Calculated properties

At the HSE06 level, a Si–C defect pair (Si_Al–C_O) in α-Al2O3 (charge +1, spin 1, about C1 symmetry, nucleus: Al with 5 O at 1.81 to 1.99 Å and 1 C at 2.18 Å, 2.18 Å from the atom with the most spin) (remark: the isotropic part lacks core polarization) shows an isotropic component of the aluminum-27 hyperfine interaction of 27.3 MHz and an axial part b of the aluminum-27 hyperfine interaction (A∥ = A_iso + 2b) of 6.31 MHz.

At the PBEsol on HSE06 geometries level, a H–Ca defect pair (H_i–Ca_Al) in wurtzite AlN (No. 186) (charge -1, spin 1/2, about Cs symmetry, nucleus: Al with 4 N at 1.82 to 1.91 Å, 3.91 Å from the atom with the most spin, mean of 2 alike) (remark: this charge is never the stable one; the isotropic part lacks core polarization) shows an isotropic component of the aluminum-27 hyperfine interaction of 41.8 MHz and an axial part b of the aluminum-27 hyperfine interaction (A∥ = A_iso + 2b) of 3.99 MHz.